Calculated properties

crystal  space group  theory  net magnetization [μB per atom]
Zr4Al2C5  P-3m1  r²SCAN  0.00
LiZr2RhIrCuSn2  R3m  r²SCAN+rVV10  0.00